First-principles data

PBEsol ΔSCF on r²SCAN+rVV10 geometries run on (110) surface of molybdenum with a 2×1 superstructure of oxygen in threefold hollows at half-monolayer coverage, surface Mo atom (bonded to 2 O and 10 Mo, and to S of the adsorbate; 1.1 Å below the adsorbate-free surface's top heavy atom) beside reacted MeSH (split into CH3S (on Mo) and H (on Mo)), coverage 0.89 per nm² (remark: its lab check passed, but had no case like this; other products may be lower) finished: Mo 3d5/2 XPS peak position on a Fermi-referenced binding-energy scale calibrated with one measured line = 228.27 eV, Mo 3d5/2 binding energy shift relative to the substrate peak = 0.38 eV